crystal  symmetry  functional  result  measured
TlYP2Se6  P21  r2SCAN+rVV10  ρ_calc 5.31 g/cm^3; energy above the lowest-energy combination of other phases -42 meV per atom; cohesive energy (E_coh) 3.76 eV/atom  -
PdSc2O4  I4/mmm  r²SCAN  ρ_calc 5.45 g/cm^3; energy above the lowest-energy combination of other phases 346 meV per atom; total density of states (TDOS) at EF 0.24 per eV per atom  -
Sc2WO6  P321  r²SCAN  ρ_calc 5.84 g/cm^3; energy above the lowest-energy combination of other phases -9 meV per atom; cohesive energy (E_coh) 6.88 eV/atom  -
Ca2BN2F  Pnma  r²SCAN  ρ_calc 2.76 g/cm^3; energy above the lowest-energy combination of other phases -20 meV per atom; cohesive energy (E_coh) 5.57 eV/atom  density = 2.745 g/cm³ (orthorhombic, from X-ray cell)